{"compound": "Gd-substituted Pbca Hf0.25Zr0.75O2 (antipolar orthorhombic), Gd/(all cations) = 6.25%, compensating O vacancy site fraction = 1.56%", "system": "σ = 0, single SQS configuration, Zr23Hf7Gd2O63", "method": "HSE06 on r2SCAN+rVV10 geometries", "remark": "not checked against measurements", "energy above the polar orthorhombic phase (Pca2_1) [meV per formula unit]": -4.7}
{"compound": "the reaction Ta(N(CH3)2)5(g) + 6 NH3(g) → TaN(s) + 10 HCN(g) + 19 H2(g)", "method": "r2SCAN+rVV10//rev-vdW-DF2", "remark": "this method missed its lab check, putting depositions too far uphill", "reaction energy without zero-point or thermal corrections [eV]": 24.36, "Gibbs free energy of reaction at 200 °C and 1 bar partial pressure of each gas [eV]": 5.76, "Gibbs free energy of reaction at 300 °C and 1 bar partial pressure of each gas [eV]": 2.82, "Gibbs free energy of reaction at 400 °C and 1 bar partial pressure of each gas [eV]": -0.17}
{"compound": "(NH2 + H)/Si(100)-(2×1) with one pair on every dimer and all pairs oriented alike along the row", "system": "band of the scissor of NH2 bonded to Si (2 modes per cell) at the reacting site after the step N-H* + HfCl4 → N-HfCl3* + HCl, cell covering 1.2 square nanometres", "method": "PBEsol", "remark": "not checked against measurements; the product may have lower forms; rough, from few k-points", "IIR per cell (in-plane, x + y) [km/mol]": 5.9}
{"compound": "aqueous deprotonation step [Ru(C3H2O4)2(H2O)2]⁻ → [Ru(C3H2O4)2(OH)(H2O)]²⁻ + H⁺", "system": "ligand, in any protonation state: malonate", "method": "ωB97M-V/SMD//B3LYP-D4 with 12 explicit outer waters", "remark": "this method missed its lab check; the method's mean absolute error on like measurements is 1.6 log units", "acid dissociation exponent at 25 °C": 7.3, "ΔrG° at 25 °C [kJ mol⁻¹]": 41.9}
{"compound": "capacitor stack at 0 V (film: wurtzite AlN (0001), both electrodes: Ru (0001))", "system": "8 cation planes thick, hcp Ru strained to fit the film, abrupt single-domain model, with 1 N added for each outermost cation at its top interface, polarized toward the top interface", "method": "PBEsol with a finer k-mesh on r2SCAN+rVV10 geometries", "remark": "not checked against measurements; includes any change in the interface's reconstruction", "uncorrected E_form relative to the stoichiometric interface, with the nitrogen chemical potential set by N2 at 0 K [eV per N added]": -0.93}
{"compound": "the gas-phase ligand exchange TaBr5 + SiH2I2 → TaBr4I + SiH2BrI", "method": "transition-state theory with Eckart tunneling on PBE0-D3(BJ)//ωB97X-D3(BJ)", "remark": "not checked against measurements", "decadic logarithm of the reaction rate constant in cm³ per molecule per second at 100 °C in the high-pressure limit": -23.7, "decadic logarithm of the reaction rate constant in cm³ per molecule per second at 200 °C in the high-pressure limit": -22.0, "decadic logarithm of the reaction rate constant in cm³ per molecule per second at 300 °C in the high-pressure limit": -20.9, "decadic logarithm of the reaction rate constant in cm³ per molecule per second at 400 °C in the high-pressure limit": -20.2}
{"compound": "α-cristobalite SiO2(101) with 4.9 F per nm²", "system": "N atom (bonded to 2 C and Si, and to Si of the surface) of intact adsorbed SiMe2(NMe2)2, coverage 0.61 per nm²", "method": "HSE06 ΔSCF on r2SCAN+rVV10 geometries", "remark": "not checked against measurements", "N 1s core-level shift with respect to N bound to 2 C and Si in gaseous bis(dimethylamino)dimethylsilane [eV]": 2.08}
{"compound": "monoclinic HfO2", "system": "C_{O}-Sn_{Hf} pair, charge +1, spin 1/2, on the O site with 3 Hf at a mean 2.08 Å, about C1 symmetry, nucleus: Hf with 6 O at 2.04 to 2.17 Å and 1 C at 2.33 Å, 2.33 Å from the atom with the most spin", "method": "HSE06", "remark": "this charge is never the stable one; the isotropic part lacks core polarization", "isotropic component of the ¹⁷⁷Hf hyperfine tensor [MHz]": 5.46, "¹⁷⁷Hf dipolar HFC A_dip (A∥ = A_iso + 2A_dip) [MHz]": 10.3}
{"compound": "PtF4 adsorbed on Pt(111)", "method": "rev-vdW-DF2", "zero-point energy change on adsorption (ΔZPE) [eV]": 0.01, "adsorbate net charge from Bader charge analysis [e]": -0.93, "ΔΦ upon adsorption (1 adsorbate per 1.29 nm²) [eV]": 0.62, "highest-frequency harmonic mode of the adsorbate [cm⁻¹]": 564}
{"compound": "a-InGaO (In:Ga = 1:5)", "system": "Ga atom (with a share of the trapped electrons; neighbours O at 1.93, 1.98, 2.03 and 2.31 Å; nearest metal In at 2.86 Å; 1.43 Å from the defect) at an O vacancy (charge 0; the missing O was bonded to 1 In and 2 Ga; nearest metals Ga at 1.4 Å, In at 1.7 Å, Ga at 2.6 Å, Ga at 3.5 Å and Ga at 3.5 Å)", "method": "r2SCAN", "remark": "not checked against measurements; a learned potential made the glass; includes a lasting rearrangement of the glass; with the core hole its sign may differ", "Ga 1s binding energy shift in the initial-state approximation, relative to the Ga mean in the pristine film [eV]": 0.20, "initial-state gallium 1s core-electron binding energy minus that of the same atom without the defect [eV]": -0.01}
{"compound": "a Si dangling bond (backed by three Si) with added S near the interface of SiO2 on Si0.75Ge0.25(001) strained to Si", "system": "0.8 Å into the Si0.75Ge0.25 from interface 2", "method": "TASK", "remark": "one site in one model; one charge is only metastable; a lower structure may be missing; the passivant also bonds to other atoms; the defect moves or rebonds away from this site; a nearby site is lower; its depth differs with its charge; the same calculation in HSE06 missed its lab check", "E(0/-1) − EV, with EV of Si0.75Ge0.25 [eV]": 1.10}
{"compound": "Y2Si2O7 glass", "system": "reaction Si-O + NH3 → Si-NH2 + H-O of one molecule with one Si-O bond, a single typical 1.67 Å bond between the attacked Si (bound to 4 O) and the leaving O (bound to 2 Si, bond angle 123°)", "method": "PBE0-D3(BJ) on r2SCAN+rVV10 geometries", "remark": "barely checked against measurements; a learned potential made the glass; other bonds change too; probably about 0.2 eV too low, to judge by coupled cluster on molecules; the search is unsure in glasses with a metal; includes the molecule's move from another atom, where it may react more easily", "E_act with respect to the molecule's most favorable state next to the bond [eV]": 0.62}